Computed values

cubic RuAl(110)/SnSe(100) [Pnma] stack / r2SCAN+rVV10 (remark: this method failed a lab check: work of separation) / work of separation: 1.46 J/m²